First-principles data

Task: estimate the r2SCAN with a full core hole result for the O atom (of those within 4 Å) whose 1s level changes most at an O vacancy (charge 0) in a-In–Ga–Zn–O with cation ratio In:Ga:Zn = 5:1:6 (remark: such values missed their lab check; a learned potential made the glass; some sites may ionize in a larger cell; some sites include a lasting rearrangement of the glass).
Answer: standard deviation (1σ) of the O K-edge absorption centroid shift over 26 sites 0.21 eV, ⟨ΔE<sub>centroid</sub>⟩ (O K-edge XAS, same atom with defect minus without, mean over the 3 sites bonded to 1 Ga and 3 Zn) 0.11 eV, O K-edge XANES centre-of-gravity shift relative to the defect-free host at the same atom, averaged over the 3 sites coordinated by 2 In, 1 Ga and 1 Zn -0.19 eV and ⟨ΔE<sub>centroid</sub>⟩ (O K-edge XAS, same atom with defect minus without, mean over the 5 sites bonded to 1 In and 3 Zn) -0.01 eV

Q: What does LAK with a full core hole on r2SCAN geometries give for the O atom (of those within 4 Å) whose 1s level changes most at an O vacancy (charge 0) in InGaZnO<sub>4</sub> (amorphous, quench rate = 3 K/ps) (remark: such values missed their lab check; a learned potential made the glass; some sites may ionize in a larger cell; some sites include a lasting rearrangement of the glass)?
A: The standard deviation (1σ) of the O K-edge absorption centroid shift over 31 sites is 0.21 eV, the ⟨ΔE<sub>centroid</sub>⟩ (O K-edge XAS, same atom with defect minus without, mean over the 5 sites bonded to 1 In and 2 Ga) is 0.09 eV and the O K-edge XANES centre-of-gravity shift relative to the defect-free host at the same atom, averaged over the 6 sites coordinated by 1 In, 1 Ga and 1 Zn is -0.07 eV.

Q: What does LAK with a full core hole on r2SCAN geometries give for a hydroxyl's O at interstitial H (charge +1) in a-In–Ga–Zn–O with cation ratio In:Ga:Zn = 2:1:2 (remark: such values missed their lab check; a learned potential made the glass; some sites aren't minima in HSE06; some sites include a lasting rearrangement of the glass)?
A: The standard deviation (1σ) of the O K-edge absorption centroid shift over 28 sites is 0.25 eV, the site-matched ΔE<sub>c</sub> of the O K edge relative to the pristine host, averaged over 4 sites bonded to 2 In is 0.97 eV, the ⟨ΔE<sub>centroid</sub>⟩ (O K-edge XAS, same atom with defect minus without, mean over the 3 sites bonded to 2 In and 1 Ga) is 1.17 eV, the ⟨ΔE<sub>centroid</sub>⟩ (O K-edge XAS, same atom with defect minus without, mean over the 6 sites bonded to 2 In and 1 Zn) is 1.16 eV, the ⟨ΔE<sub>centroid</sub>⟩ (O K-edge XAS, same atom with defect minus without, mean over the 4 sites bonded to 1 In and 1 Zn) is 0.93 eV and the ⟨ΔE<sub>centroid</sub>⟩ (O K-edge XAS, same atom with defect minus without, mean over the 4 sites bonded to 1 In and 2 Zn) is 0.72 eV.